First-principles data

According to HSE06 hybrid DFT, HgZn<sub>3</sub>Cd<sub>2</sub>S<sub>3</sub>Se<sub>3</sub> in #8 (remark: doubtful: it includes the strain energy of another functional's geometry) has an energy of mixing from Cd2Hg4S3Se3 and Cd2Zn4S3Se3 in the Cm structure of 3.369 meV/atom.